DFT results

| crystal | space group | case | expt. | functional | remark | ionization potential [eV] |
|---|---|---|---|---|---|---|
| LaSO | Cmce | (110) surface, film thickness 10.7 Å | - | DFT-LDA | - | 3.59 |
| Re$_3$Se$_4$Cl | P-1 | two-dimensional structure, 1-layer | - | DFT-LDA | - | 6.47 |
| yttrium orthoniobate | P2$_1$ | (100) surface, film thickness 5.1 Å | - | HSE06+D3(BJ)-ATM | - | 7.82 |
| rock-salt NaCl | - | (001) surface, film thickness 11.2 Å | NaCl (Fm-3m): ionisation energy = 9 eV | DFT (PBE) | - | 6.75 |
| TiWO$_5$ | Pmn2$_1$ | (100) surface, film thickness 3.8 Å | - | DFT (PBE) | - | 6.56 |
| lanthanum yttriate | P3m1 | (11-20) surface, film thickness 5.7 Å | - | HSE06@PBE | - | 5.03 |
| MoSSe | P-3m1 | two-dimensional structure, 1-layer | - | HSE03 | doubtful | 5.59 |
| InAlP2 | R3m | (11-20) surface, 8.0 Å film | - | DFT (PBE) | - | 5.39 |
| Pb$_3$S$_2$Se | Imm2 | (100) surface, film thickness 4.3 Å | - | DFT (PBE) | - | 4.95 |
| Sc$_2$Ge$_2$Se$_5$ | P-3m1 | two-dimensional structure, 2-layer-thick film | - | HSE06 hybrid DFT | - | 6.00 |
| ScInO$_3$ | R-3 | (0001) surface, film thickness 19.4 Å | - | DFT (PBE) | - | 6.08 |
| Li$_3$Cl$_2$I | I4/mmm | (110) surface, film thickness 13.7 Å | - | LAK | - | 6.46 |
| Pb3Se2Te | P21/m | (010) surface, 6.6 Å film | - | DFT (PBE) | - | 4.41 |
| Si | Ia-3 | (110) surface, 4.7 Å film, hydrogen-capped | - | DFT (PBEsol) | - | 5.00 |
| ordered PbSe$_{0.25}$S$_{0.75}$ | - | two-dimensional structure | - | DFT (PBE) | doubtful | 6.71 |
| LiGaS2 | R3m | (11-20) surface, 9.0 Å film | - | DFT (PBE) | - | 5.95 |